Computed values

Compound	Symmetry	Case	Method	Remark	Conduction band minimum below the vacuum level [eV]
MgSnGe2O6	R3, #146	free-standing 2D crystal, 3L	rVV10	doubtful	2.8
MgHg2Se3(100) surface	Imm2, #44	6.5-Å-thick slab	DFT-PBEsol	-	4.3
ZrGeO4(101) surface	I41/a, #88	4.4-Å-thick slab	DFT (LDA)	-	4.0
SbAlTe3(010) surface	P21/m, #11	8.1-Å-thick slab	HSE12s	-	4.0
K2Li2SnTe4(110) surface	Fmm2, #42	13.0-Å-thick slab	DFT-HSE06	-	3.9
wurtzite CuH(11-20) surface	-	4.2-Å-thick slab	DFT (LDA)	-	4.1
CaYO2Cl(010) surface	C2/m, #12	3.9-Å-thick slab	r²SCAN+D3(BJ)-ATM	-	1.6
In2Te5(II)	C2/c	sheet, 2 layers	MS-PBEl	-	4.0
BiF3(0001) surface	P-3c1, #165	10.7-Å-thick slab	r²SCAN+SOC	-	4.2
RbK2Cl3(010) surface	Immm, #71	9.5-Å-thick slab	TPSS	-	0.9
CdSn2O2Br2	C2/m, #12	free-standing 2D crystal, 2L	DFT (LDA)	-	4.1
ordered Sn0.5Ge0.5(10-10) surface	P63/mmc, #194	H-terminated 11.2 Å slab	DFT-HSE06	-	3.7
In3Ga3SSe5	-	free-standing 2D crystal	r²SCAN+rVV10	doubtful	4.2
ordered CdS0.2Se0.8(100) surface	Immm, #71	3.9-Å-thick slab	DFT-PBEsol	-	4.1
Ga3BN3P(11-20) surface	P3m1, #156	7.9-Å-thick slab	DFT-HSE06	-	3.6
La2Pt2SbP(11-20) surface	P3m1, #156	4.4-Å-thick slab	optB88-vdW	-	3.2